Calculated properties

Within PET-MAD-S 1.6 (machine-learned potential), TaVN (P3m1) is found to have a C$_{44}$ of 56.55 GPa, a Poisson's ratio (Hill) of 0.337, a longitudinal sound speed in the polycrystalline material of 5.612 km s⁻¹, a polycrystalline shear wave velocity of 2.781 km s⁻¹ and a Debye temperature from elastic wave velocities of 407.4 K.
Within DFT (r2SCAN), Hg$_2$ZnSe$_3$ (P3m1) is found to have an average volume per atom of 27.3 Å3/atom.
Within PBE0@PBE, AlB$_2$N$_3$ (I$\bar{4}$m2) ((001) plane strained biaxially by -0.8%) is found to have a calculated energy band gap of 5.13 eV.
Within SCAN, GaBP$_2$ (P3m1) (remark: without LO-TO splitting) is found to have a maximum zone-center phonon frequency (no LO-TO splitting) of 719 cm-1.